Computed values

When 2H-WS2 (P63/mmc) with 12.5% of the W atoms replaced by Ta (2.3×10²¹ cm⁻³) (non-SOC calculation, bulk layered phase, ordered array of charge-neutral dopants, undoped lattice constants from r2SCAN+rVV10) is calculated with LAK on r²SCAN+rVV10 geometries (remark: not checked against measurements), the doping-induced valence band edge shift (aligned at the host cores) is 0.256 eV, the retained spectral weight at the valence band maximum (VBM) is 93 %, the fraction of the valence band edge state on tantalum is 10 %, the CBM energy of the doped crystal relative to the pristine CBM, after alignment at the host cores is 0.110 eV, the retained spectral weight at the conduction band minimum (CBM) is 92 % and the percentage contribution of tantalum to the conduction band minimum (CBM) is 1.9 %.